First-principles data

compound & case & method & remark & binding energy (positive if bound) relative to 2 separate atoms of interstitial H 5.8 Å into the Al0.25Ga0.75N (Fermi level at the VBM of Al0.25Ga0.75N) [eV] \\
\hline
Ga vacancy with added 2 H near the interface of Si3N4 on the polar faces of Al0.25Ga0.75N & 3.2 Å into the Al0.25Ga0.75N from interface 1, the metal face, (0001), of Al0.25Ga0.75N against Si3N4 & r2SCAN & one site in one model; the defect moves or rebonds away from this site; not checked against measurements & 1.79 \\